Computed values

compound & case & functional & remark & result \\
\hline
β-Si$_{3}$N$_{4}$(0001) slab terminated by 6.0 NH$_{2}$ and 6.0 NH per square nanometer of surface & surface N atom (bonded to H and Si, and to Mo of the adsorbate; donating an H bond to N; level with the adsorbate-free surface's top heavy atom) beside the adsorbed product of the step N-H* + Mo(NtBu)2(NMe2)2 → N-Mo(NtBu)2(NMe2)* + HNMe2, surface coverage 0.67 nm⁻² & PBEsol ΔSCF on r²SCAN+rVV10 geometries & its lab check passed, but had no case like this; the product may have lower forms & N 1s core-electron binding energy (CEBE) from the adsorbate-free substrate's vacuum level on a scale anchored to one measured line 400.95 eV; N 1s CLS relative to the substrate component 0.40 eV \\
dried amorphous SiO2, with strained, exposed Si and 1.4 free OH per nm² & N atom (bonded to 2 C and Si) of intact adsorbed SiMe2(NMe2)2, coverage 0.69 per nm² & r²SCAN ΔSCF on r²SCAN+rVV10 geometries & its lab check passed, but had no case like this; one small patch, and a learned potential made the glass; the surface is metastable, as it has a lower form & N 1s core-electron binding energy (CEBE) from the adsorbate-free substrate's vacuum level on a scale anchored to one measured line 405.02 eV \\